Calculated properties

trigonal Au1 Rh2 Sr6 [P3̄1m, no. 162] by r2SCAN -> Re ε_r at 633 nm wavelength -3.8, imaginary part of the dielectric function at 633 nm 10
tetragonal Bi3 Pd12 Si1 [P4/mmm, no. 123] by r2SCAN -> Re ε_r at 633 nm wavelength -5.4, imaginary part of the dielectric function at 633 nm 37
monoclinic Ga5 Ir2 [C2/c, no. 15] by r2SCAN -> Re ε_r at 633 nm wavelength 11, imaginary part of the dielectric function at 633 nm 23
monoclinic La1 Pd1 Zn11 [C2/m, no. 12] by r2SCAN -> Re ε_r at 633 nm wavelength -10, imaginary part of the dielectric function at 633 nm 27
hexagonal Bi5 La3 Y1 [P6₃/mcm, no. 193] by r2SCAN+rVV10 -> Re ε_r at 633 nm wavelength 9.8, imaginary part of the dielectric function at 633 nm 20
SrMgCu [Immm] by r2SCAN -> Re ε_r at 633 nm wavelength -9.2, imaginary part of the dielectric function at 633 nm 11
Ba2NiRhBi4 [Amm2] by r2SCAN+rVV10 -> Re ε_r at 633 nm wavelength -1.4, imaginary part of the dielectric function at 633 nm 15
tetragonal Hf2 N1 Ni1 Zn1 [P4/nmm, no. 129] by r2SCAN -> Re ε_r at 633 nm wavelength -2.3, imaginary part of the dielectric function at 633 nm 19
monoclinic Ge1 S1 Se2 Y4 [P2/m, no. 10] by r2SCAN -> Re ε_r at 633 nm wavelength 3.7, imaginary part of the dielectric function at 633 nm 5.3
monoclinic Cu3 La2 Ni2 [C2/m, no. 12] by r2SCAN -> Re ε_r at 633 nm wavelength -4.7, imaginary part of the dielectric function at 633 nm 19
rhombohedral Ag2 Al7 La2 Y1 [R3̄m, no. 166] by r2SCAN -> Re ε_r at 633 nm wavelength 0.19, imaginary part of the dielectric function at 633 nm 34
Sc2Pd5Sn [Pbam] by r2SCAN -> Re ε_r at 633 nm wavelength 4.8, imaginary part of the dielectric function at 633 nm 22